Computed values

## Co2 Pt1 Ru1 Si4 (Pm, #6)
SCAN results
remark: doubtful: it includes the strain energy of another functional's geometry
E_f: -0.62 eV per atom

## SeS2 (C2), C2 order with 33% unlike pairs
PET-OMAD-S+D3(BJ) (machine-learned potential) results
remark: doubtful: it relaxed to a cell whose proportions differ from the given one's by over 8%
E_f: -0.09 eV per atom

## Ti1 W1 (R-3m, #166)
PET-OMat-S (machine-learned potential) results
E_f: 0.27 eV per atom

## C3 Mo1 Ta2 (I4/mmm, #139)
PET-OMat-S (machine-learned potential) results
E_f: -0.39 eV per atom

## cubic NbN
SevenNet-l3i5 (machine-learned potential) results
E_f: -0.90 eV per atom
expt.: NbN (phase not stated): formation enthalpy = -1.22 eV/atom (298 K)

## Bi2 In2 Li3 (C2/m, #12)
GGA-PBEsol results
E_f: -0.20 eV per atom

## Ba2Pb (Pnma)
revPBE+D3(BJ) results
remark: doubtful: it includes the strain energy of another functional's geometry
E_f: -0.55 eV per atom
expt.: formation enthalpy = -201 kJ/mol

## AuInTe2 (I4/mcm)
GGA-PBEsol results
remark: doubtful: it includes the strain energy of another functional's geometry
E_f: 0.16 eV per atom

## orthorhombic MgSiN2 (Pna21)
SevenNet-0+D3(BJ) (machine-learned potential) results
E_f: -1.35 eV per atom

## YScAl2N4 (Pmm2)
GGA-PBEsol results
E_f: -1.50 eV per atom

## H1 Na1 S1 (Pbcm, #57)
r²SCAN results
remark: doubtful: it includes the strain energy of another functional's geometry
E_f: -0.81 eV per atom
expt.: H1 Na1 S1 (R-3m): formation enthalpy = -238.9 kJ/mol (298.15 K)

## Co2 Fe3 Ni7 (Pmmm, #47)
rSCAN results
remark: doubtful: it includes the strain energy of another functional's geometry
E_f: -0.11 eV per atom

## anti-PbCl2-type Cs2Se
PBE+D3(BJ) results
E_f: -1.34 eV per atom

## Al1 In1 Sb2 (P3m1, #156)
LDA results
E_f: -0.11 eV per atom

## Pd3Ag3Sn2 (Pmm2)
GGA-PBE results
E_f: -0.16 eV per atom

## Au3 In1 Ni3 Sn1 (Pmm2, #25)
LAK results
remark: doubtful: it includes the strain energy of another functional's geometry
E_f: 0.27 eV per atom

## Ni3Al4 (C2/m)
revPBE results
remark: doubtful: it includes the strain energy of another functional's geometry
E_f: -0.38 eV per atom

## rosiaite-type SrSb2O6
GGA-PBEsol results
E_f: -2.02 eV per atom

## S1 Se1 W1 (P-3m1, #164)
PBE+D3(BJ) results
E_f: -0.75 eV per atom

## C1 O8 Si3 (Fmm2, #42)
GGA-PBEsol results
E_f: -2.32 eV per atom

## Hg3 Pb1 Se1 Te3 (P4/mmm, #123)
PET-OMat-S (machine-learned potential) results
E_f: -0.08 eV per atom

## W3GeSi5 (Cm)
TPSS results
remark: doubtful: it includes the strain energy of another functional's geometry
E_f: -0.33 eV per atom

## Pt3 Se10 Ti2 (P-3m1, #164)
r²SCAN results
remark: doubtful: it includes the strain energy of another functional's geometry
E_f: -0.76 eV per atom

## Mn1 Ni2 Pt1 (Cmmm, #65)
MACE-MPA-0 (machine-learned potential) results
remark: not the ground state
E_f: -0.16 eV per atom

## LiAuS2 (Pnnm)
LDA results
E_f: -0.58 eV per atom

## Al1 In1 N3 Sc1 (C2/m, #12)
PET-OMAD-S (machine-learned potential) results
E_f: -0.99 eV per atom

## Au4 Ge3 Si3 (P-6m2, #187)
LDA results
remark: doubtful: it includes the strain energy of another functional's geometry
E_f: 0.10 eV per atom

## B2 C2 Cd3 Ge3 (P-6m2, #187)
PET-OMat-S (machine-learned potential) results
E_f: 0.88 eV per atom

## Hg1 S2 Zn1 (P3m1, #156)
GGA-PBEsol results
remark: doubtful: it includes the strain energy of another functional's geometry
E_f: -0.52 eV per atom

## ZnSiO3 (R32)
SevenNet-l3i5 (machine-learned potential) results
E_f: -2.01 eV per atom
expt.: ZnSiO3 (phase not stated): formation enthalpy = -1260 kJ/mol (298 K)

## Fe1 Ni1 Pd1 Pt1 (Cmmm, #65)
GGA-PBE results
E_f: -0.07 eV per atom

## Mo1 S3 Se1 Ta1 (P3m1, #156)
SevenNet-l3i5 (machine-learned potential) results
remark: doubtful: it includes the strain energy of another functional's geometry
E_f: -0.88 eV per atom